Computed values

DFT-PBEsol gives orthorhombic ordered W0.5Mo0.5O3 (Cmm2, no. 35) an E_f of -2.11 eV/atom.
PET-OMat-S (machine-learned potential) gives a neutral Rh vacancy in RhF3 (R-3c) (32-atom cell, Rh-rich) a defect formation enthalpy ΔHf of 3.31 eV.
DFT-PBEsol gives In on the Si site (In_Si) in zinc-blende SiC (on 1 of 27 sublattice sites) (remark: doubtful: the moment doesn't fit the electron count, so bands are partly filled on this k-mesh) a calculated largest Eg near the Fermi energy of 0.996 eV and a calculated HOMO-LUMO energy gap ΔEHL of 0.000 eV. In the lab, undoped SiC (3C, F-43m) shows a band gap of 2.36 eV (300 K).
DFT-PBEsol predicts that CuAu-ordered In0.5Ga0.5Sb (P-4m2, no. 115) has an average volume per atom of 31.4 A^3/atom.
WC gives Hf4ZrC5 (R-3m) a N(E) within ~0.4 eV of EF of 0.155 states/eV per atom.
DFT-PBEsol predicts that the (100) surface of MgHg4Te5 (I-4m2) (6.9 Å film) has a surface energy σ of 0.23 J m-2.
PET-OMat-S (machine-learned potential) gives Bi on the Ge site (Bi_Ge) in trigonal Si2CGe (P3m1, no. 156) (on 1 of 9 sublattice sites) a substitutional energy of 2.55 eV.
PET-MAD-S 1.6 (machine-learned potential) predicts that monoclinic WNbTaSe4S2 (Cm, no. 8) (remark: doubtful: it includes the strain energy of another functional's geometry) has an E_f of -0.93 eV/atom.
DFT-PBE predicts that monoclinic SnAlY2Ge2 (C2/m, no. 12) has an E_f of -0.59 eV/atom.
DFT-PBEsol predicts that Fe on the Co site (Fe_Co) in orthorhombic CoRh (Amm2, no. 38) (-1.2% biaxial strain in the (10-10) plane, 1/16 doping) has a lattice parameter along the a axis of 4.088 Å, a length of lattice vector b of 2.588 Å, a unit-cell edge length c of 4.578 Å, an average of the 12 shortest interatomic distances from the doping site of 2.589 Å and a lattice volume change on a per-atom basis of 0.073 %.
r²SCAN+rVV10 gives tetragonal CoThSi3(100) (I4mm, no. 107) (12.4 Å thick film) a surface energy σ of 1.64 J m-2.
revTPSS predicts that rhombohedral MgGaScO4(11-20) (R3m, no. 160) (6.7 Å thick film) has a valence band maximum below the vacuum level of 5.84 eV.